At the a learned potential, on a structure that the potential relaxed and DFT didn't level, tetragonal Ru₂ZnB₂ (#139) shows a volume of the MLFF-optimized structure without DFT optimization of 10.73 Å³/atom, a MLIP formation energy (MLIP-relaxed structure, no DFT relaxation) of -0.095 eV/atom and a MLP-predicted formation energy with respect to competing phases for a structure relaxed by the MLP only, without DFT of 190 meV per atom.
According to a learned potential, on a structure that the potential relaxed and DFT didn't, monoclinic Ba₂Bi₂O₅ (#14) has a volume of the MLFF-optimized structure without DFT optimization of 17.64 Å³/atom, a MLIP formation energy (MLIP-relaxed structure, no DFT relaxation) of -2.073 eV/atom and a MLP-predicted formation energy with respect to competing phases for a structure relaxed by the MLP only, without DFT of 29 meV per atom.